DFT results

Li$_5$MnO$_4$ (P$\bar{1}$) by r2SCAN + spin-orbit coupling => Mn orbital magnetic moment (spin quantization axis along [1 0.45 0.39]) -0.018 μB, Mn orbital magnetic moment (spin quantization axis along [−0.27 −0.73 1]) -0.001 μB